PBE0-D3(BJ) on r2SCAN+rVV10 geometries predicts that one Kr atom in Ta$_{2}$O$_{5}$ in the amorphous state (guest in the most stable position of one cell, its centre 3.22 Å from the nearest atom of the empty glass, nearest guest–host pair Kr–O at 3.25 Å) (remark: not checked against measurements; a learned potential made the glass) has a gas insertion energy E$_{ins}$ (w.r.t. the free gas, negative for binding) of -0.34 eV.
DFT-r2SCAN predicts that Ni_i in amorphous ZrSiO$_{4}$ (q = +1, E$_{F}$ = E$_{g}$/2 above the VBM, average of the lowest-energy sites of all cells) (remark: not checked against measurements; a learned potential made the glass) has an E$_{sol}$ (ref. bulk Ni) of 0.66 eV and a solution energy relative to a free Ni atom of -3.93 eV.
RPBE on r2SCAN geometries gives an extra V atom in amorphous Ru46W28N26 (relaxed from the largest voids, mean over sites) (remark: not checked against measurements; a learned potential made the glass; the glass settled further at some sites) an E$_{sol}$ (ref. bulk V) of -0.64 eV.
RPBE on r2SCAN geometries gives a vanadium-on-Al substitution in AlNi in Pm$\bar{3}$m (remark: not checked against measurements) a dissolution energy of V with elemental bulk V and Al as reference states of 1.21 eV.
PBEsol on rescaled r2SCAN geometries gives sulfur trapped by the aluminum vacancy in Al$_{2}$Au in Fm$\bar{3}$m (S coordination: 4 Au + 6 Al, vacancy E$_{f}$ included, S ref.: H$_{2}$S with H$_{2}$ evolved, Al ref.: pure element) (remark: not checked against measurements) a solution energy without ZPE correction of 1.69 eV and a solution energy including r2SCAN zero-point energy of 1.59 eV.
PBEsol on r2SCAN geometries predicts that Au on N's site in Nb2N in P-31m (the lowest of the inequivalent sites) (remark: not checked against measurements) has a defect formation energy of dissolved Au, chemical potentials set by bulk Au and N$_{2}$ of 8.48 eV.
optB86b-vdW on r2SCAN geometries predicts that a Be-on-Mo substitution (Be$_{Mo}$) in MoP in P$\bar{6}$m2 (chemical-potential range limited by precipitation of the pure elements or by vacancies forming spontaneously, without other compounds as competing phases) (remark: not checked against measurements) has a Be impurity formation energy in the Mo-rich limit, referenced to bulk Be of 2.63 eV and a Be impurity formation energy in the P-rich limit, referenced to bulk Be of 1.26 eV.
rev-vdW-DF2 on r2SCAN+rVV10 geometries gives one Ar atom in ZrSiO$_{4}$ in the amorphous state (guest in the most stable position of one cell, its centre 2.42 Å from the nearest atom of the empty glass, nearest guest–host pair Ar–O at 2.74 Å) (remark: not checked against measurements; a learned potential made the glass) a gas insertion energy E$_{ins}$ (w.r.t. the free gas, negative for binding) of 0.40 eV.
optB86b-vdW on r2SCAN geometries predicts that an Y-on-Ti substitution (Y$_{Ti}$) in NTi$_{2}$ in P4$_{2}$/mnm (chemical-potential range limited by precipitation of the pure elements or by vacancies forming spontaneously, without other compounds as competing phases) (remark: not checked against measurements) has an Y impurity formation energy in the Ti-rich limit, referenced to bulk Y of 1.88 eV and an Y impurity formation energy in the N-rich limit, referenced to bulk Y of -0.30 eV.
DFT-r2SCAN gives interstitial Ta (Ta$_{i}$) in CHf in Fm$\bar{3}$m (remark: not checked against measurements) a dissolution energy of Ta, referenced to bulk Ta of 9.61 eV.
PBEsol on rescaled r2SCAN geometries predicts that chlorine trapped by the zirconium vacancy in B$_{2}$Zr in P6/mmm (Cl with 4 B and 2 Zr neighbors, including Zr vacancy formation, chemical potentials from gaseous Cl$_{2}$ for Cl and the pure element for Zr) (remark: not checked against measurements) has a solution energy without ZPE correction of 8.89 eV and a solution energy including r2SCAN zero-point energy of 8.92 eV.
RPBE on r2SCAN geometries gives a Mg-on-Ni substitution (Mg$_{Ni}$) in Ni$_{2}$Si in Pnma (most stable of the symmetry-inequivalent sites) (remark: not checked against measurements) a dissolution energy of Mg with elemental bulk Mg and Ni as reference states of 1.12 eV.